When unstrained TiN (Fm-3m) is measured, the plasma energy is 7 eV. When rock-salt TiN (Fm-3m, No. 225) (under biaxial strain of +1% in the (001) plane) is calculated with r2SCAN+D3(BJ), the density of states within about 0.2 eV of the Fermi energy is 0.407 states/eV per atom, the average electron speed at the Fermi level is 7.265 10⁵ m/s, the directionally averaged bare plasma frequency is 7.831 eV, the intraband plasma energy for polarisation parallel to the basal plane is 7.781 eV, the Drude plasma energy ħω_p along the c axis is 7.930 eV and the bulk resistivity × MFP, directional mean is 6.051 10⁻¹⁶ Ω m². When KNaCdSn (F-43m) is calculated with LDA, the density of states within about 0.2 eV of the Fermi energy is 0.154 states/eV per atom and the average electron speed at the Fermi level is 5.645 10⁵ m/s. We ran PBEsol on IrGaGe (F-43m, No. 216) (constrained to the CoGaGe lattice) and found that its density of states within about 0.2 eV of the Fermi energy is 0.476 states/eV per atom and its average electron speed at the Fermi level is 8.286 10⁵ m/s. We ran TASK on PtAuGa (P63/mmc, No. 194) (constrained to the PtNiGa lattice) and found that its density of states within about 0.2 eV of the Fermi energy is 0.275 states/eV per atom. When BaAuZnGa2 (I-4m2, No. 119) is calculated with r2SCAN+SOC, the density of states within about 0.2 eV of the Fermi energy is 0.547 states/eV per atom. When MgLaGe2 (P4/mmm, No. 123) (constrained to the MgLaSn2 lattice) is calculated with optPBE-vdW, the density of states within about 0.2 eV of the Fermi energy is 0.600 states/eV per atom and the average electron speed at the Fermi level is 6.374 10⁵ m/s. When Sc2Pt3Zn (P-3m1, No. 164) is calculated with HISS+SOC, the density of states within about 0.2 eV of the Fermi energy is 0.446 states/eV per atom. When Sc2SbSe (R3m, No. 160) is calculated with LDA, the density of states within about 0.2 eV of the Fermi energy is 0.624 states/eV per atom and the average electron speed at the Fermi level is 3.041 10⁵ m/s. We ran r2SCAN on NbS2 (R-3m, No. 166) (under biaxial strain of -1.5% in the (0001) plane, other dimensions fixed) and found that its density of states within about 0.2 eV of the Fermi energy is 0.559 states/eV per atom and its average electron speed at the Fermi level is 4.656 10⁵ m/s. We ran r2SCAN on Cu2Al3 (P-3m1, No. 164) (uniaxial strain ∥ [11-20]: +2%, transverse dimensions constant) and found that its density of states within about 0.2 eV of the Fermi energy is 0.223 states/eV per atom, its strain-induced change in total energy is 3.810 meV/atom and its uniaxial stress (+ tensile, − compressive) is 3.991 GPa. When α-TiCr2 (uniaxial strain ∥ [111]: +1%, transverse dimensions constant) is calculated with PBEsol, the density of states within about 0.2 eV of the Fermi energy is 0.543 states/eV per atom, the strain-induced change in total energy is 1.280 meV/atom and the uniaxial stress (+ tensile, − compressive) is 3.175 GPa. We ran optB86b-vdW on Ti2VSn (P4/mmm, No. 123) and found that its density of states within about 0.2 eV of the Fermi energy is 0.824 states/eV per atom and its average electron speed at the Fermi level is 2.915 10⁵ m/s. When La2YMg (Pmmm) is calculated with rev-vdW-DF2, the density of states within about 0.2 eV of the Fermi energy is 1.254 states/eV per atom and the average electron speed at the Fermi level is 2.441 10⁵ m/s. We ran LDA on WRu2Ga (P4/mmm, No. 123) and found that its density of states within about 0.2 eV of the Fermi energy is 0.610 states/eV per atom, its average electron speed at the Fermi level is 4.813 10⁵ m/s, its directionally averaged bare plasma frequency is 5.675 eV, its intraband plasma energy for polarisation parallel to the basal plane is 6.719 eV, its Drude plasma energy ħω_p along the c axis is 2.515 eV and its bulk resistivity × MFP, directional mean is 8.991 10⁻¹⁶ Ω m². When Al2TaC3 (P-3m1, No. 164) is calculated with WC, the density of states within about 0.2 eV of the Fermi energy is 0.304 states/eV per atom. When MgScTa (I4mm, No. 107) is calculated with TM, the density of states within about 0.2 eV of the Fermi energy is 0.535 states/eV per atom, the average electron speed at the Fermi level is 2.439 10⁵ m/s, the directionally averaged bare plasma frequency is 2.568 eV, the intraband plasma energy for polarisation parallel to the basal plane is 2.888 eV, the Drude plasma energy ħω_p along the c axis is 1.762 eV and the bulk resistivity × MFP, directional mean is 24.44 10⁻¹⁶ Ω m².